Computed values

With r2SCAN+rVV10, we obtain for C12H30N2O14 (P-1) a hole eff. mass (9° from [011]) of 39 m_0.
Calculations on Pt(NH3)4Cl2 (I4/mmm, No. 139) with r2SCAN+rVV10 yield a m_h* along c of 1.6 m_0.
With r2SCAN+rVV10, we obtain for Tl3Ba2NpS6 (C2/m) a hole band mass in a direction inclined at 5° to [001] of 1.3 m_0, a b-axis hole effective mass of 3.6 m_0 and a m* of holes at 5° from the normal to (100) of 9.4 m_0.
With r2SCAN, we obtain for CaFeOSe (Cmc2_1, No. 36) a hole effective mass along the a axis of 11 m_0 and a b-axis hole effective mass of 45 m_0.